Calculated properties

methylated amorphous SiO$_2$ with 2.8 Si-CH$_3$/nm² and 1.4 OH/nm² (model of SiOCH), SiH3(NSi2H6) adsorbed, 1.45 nm² periodic slab model | r2SCAN+rVV10 (remark: not checked against measurements; one patch of a glass that a learned potential made; the slab may have a lower form) | molecular adsorption energy, E(surface + molecule) − E(surface) − E(molecule) -0.53 eV
clean (110) surface of molybdenum, HfCl4 adsorbed on a full inhibitor layer of trimethoxy(propyl)silane (bound by Si(nPr)(OMe)3 → SiC5H13O2* + CH2O* + ½ H2; 2.0 per nm²), 1.54 nm² periodic slab model | r2SCAN+rVV10 (remark: not checked against measurements; it binds more strongly between the inhibitors) | molecular adsorption energy, E(surface + molecule) − E(surface) − E(molecule) -0.49 eV